First-principles data

## loss of one Br atom from adsorbed SiH2Br2 to the surface, forming SiH2Br* and Br*, on Si-terminated WSi2(112) in the tetragonal phase
RPBE//rev-vdW-DF2 results
remark: not checked against measurements
reaction energy (each species adsorbed separately): -1.35 eV

## alpha-quartz SiO2 (space group P3221), B on Si's site, charge +1, spin 1, about C2 symmetry, nucleus: O with 1 B at 1.41 Å and 1 Si at 1.66 Å, 2.2 Å from the atom with the most spin, mean of 2 alike
DD-PBE0 on HSE06 geometries results
remark: a lower, rearranged state exists; HSE06, which gave the structure, may spread the hole too far
isotropic ¹⁷O hyperfine coupling a: -30.7 MHz
axial ¹⁷O hyperfine coupling b (A∥ = a + 2b): -23.6 MHz
quadrupole coupling eQVzz/h of ¹⁷O: 5.88 MHz
net spin on the atom (in its Voronoi cell): 0.289 electrons

## interstitial H at the coincidence interface of Pnma NiSi(010) with two sheets of graphene, one solute atom per 1.13 nm², matched at 4:21 surface cells, rotated by 12.6°, graphene strained by 2.4% and 1%
RPBE+D4 results
remark: not checked against measurements; an idealized interface, with no sites tried inside the graphene
segregation energy from an interstitial site in bulk NiSi (negative if bound) (most stable site): -1.42 eV

## the gas-phase reaction TeH(vinyl) → TeH2 + C2H2
transition-state theory on ωB97M-V//PBE0-D3(BJ) results
remark: not checked against measurements; spin-contaminated
log10 of the high-pressure rate constant in s⁻¹ (200 °C): -12.8
log10 of the high-pressure rate constant in s⁻¹ (300 °C): -8.0
log10 of the high-pressure rate constant in s⁻¹ (400 °C): -4.6

## Rh(110) with one Rh atom 4.0 Å below the surface replaced by Hf
rev-vdW-DF2 results
remark: this method missed its lab check on pure metals
substitution energy (Hf taken from solid Hf, Rh returned to solid Rh): -2.64 eV
segregation energy (from the like site 5.2 Å deep, negative if this site is favored): -0.14 eV

## aqueous cleavage of the Si-O bond of Si(CH3)3-OSi(OH)3 (a cluster model of a silylated oxide or low-k film) by water (helped by NH3), 3 further explicit waters, etchant at 1 mol/L, direct path with no adduct
ωB97M-V/C-PCM//B3LYP-D4 results
remark: this method missed its lab check; the change with temperature is unreliable
log10 of the Eyring rate per bond in s⁻¹ (80 °C, 1 mol/L of etchant): -3.7

## atomistic model 2 of a layer of SiO2 on top of Si3N4, O atom (bonded to 2 Si at 1.64 to 1.66 Å with an angle of 138°; 2.1 Å into the amorphous SiO2 from the interface) in a stack
hybrid DFT (HSE06) results
remark: one small model of the interface
intrinsic-atomic-orbital (IAO) charge of O (ground state): -0.91 e

## single Ir adatom on freestanding graphene with a divacancy passivated by 4 H atoms, one per edge atom
HSE06+rVV10 on r2SCAN+rVV10 geometries results
remark: the same calculation in r2SCAN+rVV10 missed its lab check
energy relative to the free atom (at the transition state for passing through): -2.00 eV
energy relative to an adatom on the pristine sheet (at the transition state for passing through): -0.82 eV

## amorphous indium zinc oxide (In:Zn = 1:3 in atomic ratio) with interstitial oxygen, at a site where it rests at charge 0 as a peroxide ion, with O bonded to Zn at 2.07 Å, In at 2.28 Å, In at 2.41 Å, and O bonded to Zn at 2.05 Å, Zn at 2.10 Å, In at 2.22 Å
DD-PBE0 results
remark: a learned potential made the glass; not checked against measurements, and a related check on crystals missed; a single hole may be bound too weakly; one site in one model; includes a lasting rearrangement of the glass
transition level below conduction band (0/-1): 0.91 eV
transition level above valence band (0/-1): 1.77 eV

## F on O's site in amorphous In-Ga-Zn oxide (In:Ga:Zn = 3:1:1), at an O site originally bonded to Zn at 1.92 Å, In at 2.06 Å, In at 2.08 Å, Fermi level at the conduction band minimum, against ½F2 and ½O2
HISS results
remark: a learned potential made the glass; not checked against measurements; one site in one model; the ion has left its site, so it's more like an interstitial near a neutral vacancy
formation energy (charge -1): -0.42 eV

## gas-phase ion-pair formation e⁻ + Ni(EtCp)(OH) → Ni(EtCp)⁺ + OH⁻ + e⁻
ωB97M-V//ωB97X-D3(BJ) results
remark: not checked against measurements; a ground state's spin is unsure
thermochemical threshold energy at 0 K: 9.00 eV

## gaseous MgH(tBu), name: (tert-butyl)hydridomagnesium
ωB97M-V//ωB97X-D3(BJ) results
Mg 3s share of the extra electron's orbital in the relaxed anion: 38 %
H 1s share of the extra electron's orbital in the relaxed anion: 12 %
C 2p share of the extra electron's orbital in the relaxed anion: 7 %
share of the extra electron's orbital in the relaxed anion that lies outside the free atoms' occupied shells: 41 %
root-mean-square radius of the extra electron's orbital in the relaxed anion: 2.8 Å

## initially bare α-Al2O3(0001), after adsorbing 10.2 HCl per nm², 1.37 nm² cell
r2SCAN+rVV10 results
remark: a rebuilt layer, which a real surface needn't reach
mean Bader charge (added Cl bonded to 1 Al): -0.80 e
mean Cl-Al bond length (added Cl bonded to 1 Al): 2.133 Å

## C substituting for Si at the Σ3 (112)[1-10] symmetric tilt grain boundary in fluorite CoSi2, 0.96 solute atoms per nm²
LAK + Landauer transport results
remark: the same calculation in r2SCAN missed its lab check on pure metals' clean boundaries; may not be converged
specific resistance added to the clean boundary's: 0.13 fΩ m²
specific resistance: 1.94 fΩ m²
mean electron reflection probability: 61.0 %
Landauer conductance per area: 0.3146 ×10¹⁵ S/m²

## interstitial F at the Σ3 (112)[1-10] symmetric tilt grain boundary in L12 Al3Sc, one solute atom per 1.64 nm²
RPBE results
remark: not checked against measurements; the cut leaves faces that lie above the crystal's plain ones
Rice-Wang change in the work of separation per solute atom (negative if embrittling) (solute at its most stable site on either fracture surface): -2.14 eV

## alpha-gallium oxide (space group R-3c, No. 167), Y_{Ga} defect
hybrid DFT (HSE06) results
remark: the carriers may be the host's own; a charge may not be stable; a further charge may be stable
highest stable charge: 2 e

## precursor complex of the gas-phase Mo(CO)5 + SiH3OH reaction yielding MoH(OSiH3)(CO)5, singlet; second reactant: a molecular model of a lone silanol, in its smallest model; surface modeled: silica
ωB97X-D3(BJ) results
entropy at 298 K and 1 bar relative to the separated reactants: -147.1 J/(mol K)
total Hirshfeld charge on the first reactant's atoms: -0.14 e

## OH adlayer on Si-terminated NiSi2(111), 1.15 nm² cell
optB88-vdW//rev-vdW-DF2 results
remark: not checked against measurements
mean formation energy per adsorbate (0.9 per nm², against H2O(g) and H2(g)): -1.21 eV
mean formation energy per adsorbate (3.5 per nm², against H2O(g) and H2(g)): -1.21 eV
mean formation energy per adsorbate (5.2 per nm², against H2O(g) and H2(g)): -1.17 eV
mean formation energy per adsorbate (7.8 per nm², against H2O(g) and H2(g)): -1.12 eV

## interstitial O in amorphous In-Ga-Zn oxide (In:Ga:Zn = 1:2:1), at a site where it rests at charge 0 as a peroxide ion, with O bonded to Ga at 1.89 Å, Zn at 2.09 Å, and O bonded to Zn at 2.03 Å, In at 2.16 Å
hybrid DFT (HSE06) results
remark: a learned potential made the glass; not checked against measurements, and a related check on crystals missed; a single hole may be bound too weakly; one site in one model; a lower form of another sort isn't counted
transition level below conduction band (0/-1): 0.29 eV
transition level below conduction band (-1/-2): 1.95 eV
transition level above valence band (0/-1): 2.59 eV
transition level above valence band (-1/-2): 0.93 eV

## reaction TiCl(OH)(g) → Ti(OH)(g) + Cl(g)
B2GP-PLYP-D3(BJ)//ωB97X-D3(BJ) results
remark: not checked against measurements; a ground state's spin is unsure
bond dissociation energy at 0 K: 5.27 eV

## dissociation of adsorbed HCl into adsorbed Cl and H on Co(0001)
rev-vdW-DF2 results
remark: this method missed its lab check; the path may rise further; only an estimate, as no saddle converged
activation barrier from the adsorbed reactant: 0.09 eV
energy of the transition state relative to the gas-phase reactant: -0.14 eV

## isolated Ir adatom on Ir(111) with 0.25 ML of Mn substituted into the surface layer
RPBE results
remark: the same calculation in r2SCAN+rVV10 missed its lab check on metal adatoms; the added element's arrangement is assumed
adsorption energy from the free atom (negative if bound): -5.150 eV

## SiO2/Si(001) (model 3), Si dangling bond (backed by three Si, a centre of the Pb family) with added OH near the interface, 0.9 Å into the Si from interface 1
HISS results
remark: one site in one model; the site was built around H, so may be tight; a lower structure may be missing; includes a wider rearrangement of the stack; not checked against measurements
passivation reaction energy (negative if exothermic) exchanging atoms with O2 molecules and H2 molecules (Fermi level at mid-gap of Si): -5.05 eV
passivation reaction energy (negative if exothermic) from H2O, releasing 1/2 H2 (Fermi level at mid-gap of Si): -2.29 eV

## hydrogenated amorphous carbon with 36 atomic percent hydrogen (simulated as C96H54), reaction C=C + H2O → C(OH)-CH of one molecule with one C=C bond, at one 1.34 Å bond picked for a low transition state, with the attacked C bonded to 3 C, and the double bond's other C to 1 H and 2 C at angles of 116° and 128° to the bond, with the molecule beside it, before it reacts
r2SCAN+rVV10 results
remark: the glass is a bond-switching model
Bader charge of the attacked C: 0.04 e
Bader charge of the double bond's other C: -0.18 e
Bader charge of the molecule's O: -1.26 e
Bader charge of the transferred H: 0.61 e